First-principles data

crystal  symmetry  system  functional  remark  result
Ge4SeTe3  Cm, no. 8  -  rSCAN  -  electron effective mass 0.14 m_e
Lu2NbO7Sc  Cmcm, no. 63  -  GGA-PBEsol  -  formation energy -3.3 eV/atom
BiIn2Te6Y  Cm, no. 8  -  r2SCAN+D3(BJ)  -  electron effective mass 0.30 m_e
SiTeZr  -  atomically thin sheet, uniaxial ε = +2% along the shortest lattice translation  r²SCAN  without LO-TO splitting  highest zone-center phonon 338 cm-1
AuCu2In2NiTa2  P-4m2, no. 115  -  LDA  -  density of states within about 0.2 eV of the Fermi level 0.560 states/eV per atom
C10H6Cl2AgI4N2  P-1, no. 2  -  HSE06+D3(BJ)  doubtful: the cells may be in different spin or electronic states, so their differences needn't come from the stated change  calculated band gap 0.0 eV
Co2Ge3  C2/c, no. 15  -  PET-OMat-S (machine-learned potential)  -  formation energy -0.1 eV/atom
GeS3Sn  -  atomically thin sheet, +1% equibiaxial in-plane strain  PET-OMat-S (machine-learned potential)  -  energy relative to the unstrained cell 0.678 meV/atom; mean in-plane stress, positive in tension 0.290 N/m